Computed values

When Te at the P position (TeP) (4-fold site) in tetragonal yttrium iridium copper phosphide Y<sub>2</sub>Ir<sub>4</sub>CuP<sub>3</sub> [P-4m2] (on 1 of 12 sublattice sites) is calculated with HSE12s (remark: doubtful: the average over energy may be far from the value at the Fermi level itself, and can even change the other way), the near-Fermi-level density of states (DOS, window half-width ≈ 0.4 eV) is 0.241 states/eV per atom.
When Hg substituting for Ga (next to 2 Al and 3 Ga) in LaGa6Al [P4/mmm] (1 in 24) is calculated with DFT (PBEsol), the near-Fermi-level density of states (DOS, window half-width ≈ 0.4 eV) is 0.356 states/eV per atom.
We ran DFT (PBEsol) on orthorhombic Ti<sub>2</sub>NbRh<sub>2</sub>Cu<sub>2</sub>Al [Pmm2] and found that its near-Fermi-level density of states (DOS, window half-width ≈ 0.4 eV) is 0.793 states/eV per atom and its mixing energy relative to Ti<sub>3</sub>Rh<sub>2</sub>Cu<sub>2</sub>Al and Nb<sub>3</sub>Rh<sub>2</sub>Cu<sub>2</sub>Al in the Pmm2 structure is 2.244 meV atom⁻¹.
When a neutral Sc-on-Hf antisite (ScHf) in tetragonal Sc<sub>3</sub>HfCu<sub>2</sub> intermetallic [P4/mmm] (supercell of 24 atoms) is calculated with r²SCAN+SOC, the near-Fermi-level density of states (DOS, window half-width ≈ 0.4 eV) is 0.930 states/eV per atom.
We ran r2SCAN meta-GGA on Ag substituting for Pd in MgScPd4Ga2 [P4/mmm] (1 in 16) and found that its near-Fermi-level density of states (DOS, window half-width ≈ 0.4 eV) is 0.426 states/eV per atom.
We ran r2SCAN meta-GGA on tetragonal hafnium tantalum vanadium carbide HfTa<sub>2</sub>V<sub>3</sub>C<sub>6</sub> [P4mm] and found that its near-Fermi-level density of states (DOS, window half-width ≈ 0.4 eV) is 0.476 states/eV per atom.
When the neutral Pd vacancy (VPd) (site 5 of 5) in tetragonal palladium copper antimonide Pd<sub>12</sub>CuSb<sub>3</sub> [P4/mmm] (supercell of 32 atoms) is calculated with BEEF-vdW, the near-Fermi-level density of states (DOS, window half-width ≈ 0.4 eV) is 0.536 states/eV per atom.
When a neutral Bi-on-Te antisite (BiTe) (site 1 of 2) in monoclinic Y<sub>6</sub>Ge<sub>2</sub>BiTe<sub>3</sub> [C2/m] (supercell of 36 atoms) is calculated with r2SCAN meta-GGA, the near-Fermi-level density of states (DOS, window half-width ≈ 0.4 eV) is 0.187 states/eV per atom.